First-principles data

Compound & Space group & Method & Mean Nb–neighbor distance (7 nearest neighbors) [angstrom] \\
\hline
baddeleyite-type NNbO & P2$_{1}$/c, #14 & PBEsol & 2.085 \\
Nb$_{2}$O$_{8}$TiZr & Pm, #6 & PBEsol & 2.088 \\